Crystal, Symmetry, Case, Theory, Remark, Result
hexagonal PtNi3, P6_3/mmc, -, PBEsol+DMFT, -, maximum PM-phase persistent d-shell moment 0.340 μ_B; largest instantaneous d-electron local moment 1.056 μ_B
tetragonal CaY2O2, I4/mmm, "(100) surface, 3.9 Å film", GGA-PBEsol, -, work function φ 2.8 eV
CaNiSi3, I4mm, -, BLYP, -, computed E_gap 0.0 eV
LaRhGeO, P4/nmm, -, GAM, doubtful: it includes the strain energy of another functional's geometry, formation energy per atom -1.6 eV/atom